First-principles data

SrCu(SeO4)2 in P-1 | r²SCAN shifted to the HSE06 gap | refractive index n for 589 nm light polarised at 42° to the c axis 1.74 | refractive index for 589 nm light polarised at an angle of 55° to the b-axis 1.79 | refractive index at 589 nm for light polarized at 15° to a 1.82
Ba2Ag(BO3)2 in C2/m | DFT-r2SCAN | bulk modulus divided by modulus of rigidity 2.51 | longitudinal wave speed c_L 4.45 km s⁻¹ | transverse speed of sound 2.27 km s⁻¹ | average elastic wave velocity v_m 2.54 km s⁻¹ | θ_D 312 K | minimal lattice thermal conductivity (k_min) 0.85 W m-1 K-1
Ho7Co6Sn23 in P-3m1 | DFT-r2SCAN | ⟨V_Bader⟩(Ho) 17.1 Å^3 | ⟨V_Bader⟩(Co) 15.7 Å^3 | ⟨V_Bader⟩(Sn) 25.1 Å^3
C16H12B2Mn2O6 in #14 | r²SCAN+rVV10 shifted to the HSE06 gap | static refractive index n(0) 1.86 | ε_∞ 3.48 | refractive index n (λ = 589 nm) 1.92 | long-wavelength refractive-index anisotropy 0.080 | 589 nm birefringence 0.103 | Abbe number 23
InBrF2 in C2/m | r²SCAN+rVV10 | average volume per atom 20.6 Å^3/atom
PuP5 in #11 | DFT-HSE06 | calculated min. direct gap 1.29 eV
PdTa4S8 in #194 | DFT-r2SCAN | abs(m_spin) on Pd (SOC) 0.45 μB | total spin magnetic moment with spin-orbit coupling 1.14 μB per formula unit
Y4IrAg in #216 | DFT-r2SCAN | C11 101 GPa | C12 45.9 GPa | C44 23.0 GPa
FeIr3 in #47 | DFT-r2SCAN | ⟨V_Bader⟩(Fe) 9.5 Å^3 | ⟨V_Bader⟩(Ir) 15.2 Å^3
Hf6MoIn5 in #65 | DFT-r2SCAN | formation energy -0.21 eV atom⁻¹
TlInO2 in #166 | DFT-r2SCAN | energy separation ΔE to the next valence band 0.89 eV
Y3Ag3Zn8 in #71 | DFT-r2SCAN | Y 4d electron count per atom (filled states) 2.7 | Y 4d-band center vs. E_F (occupied states) -2.10 eV | Ag 4d electron count per atom (filled states) 9.8 | Ag 4d-band center vs. E_F (occupied states) -5.12 eV | Zn 3d electron count per atom (filled states) 10 | Zn 3d-band center vs. E_F (occupied states) -7.48 eV
LaPtGe in #187 | DFT-r2SCAN | real relative permittivity (n² − k²) at 633 nm -5.9 | dielectric loss factor ε″ at 633 nm wavelength 10
Y5RuCu4 in #123 | DFT-r2SCAN | width of the hyperbolic frequency range 0.00 eV | mean interband ε″ (800–2500 nm) 30
Na2Li2PaSe4 in #12 | DFT-r2SCAN | μ_0M 0.053 T
FeCo6Zn in P-6m2 | DFT-r2SCAN | ε_2^inter(0.5 eV) 133 | ε_2^inter(0.75 eV) 51 | ε_2^inter(1 eV) 39 | ε_2^inter(1.25 eV) 28 | ε_2^inter(1.5 eV) 26 | ε_2^inter(2 eV) 26